DFT results

cubic diamond (C), substitutional oxygen (O_C), neutral, 2 unpaired electrons by r²SCAN => O displacement from the ideal lattice site 0.33 Å
indium nitride InN, substitutional oxygen on the nitrogen site (O_N), charge +1 by r²SCAN => O displacement from the ideal lattice site 0.00 Å
diamond-cubic Ge (Fd-3m), O on Ge's site, charge -2, O relaxed off the site, like an interstitial beside a vacancy by r²SCAN (remark: rough, as its electronic state depends on the k-points) => O displacement from the ideal lattice site 1.23 Å
wurtzite GaN (P63mc), O on N's site, charge +1 by r²SCAN => O displacement from the ideal lattice site 0.00 Å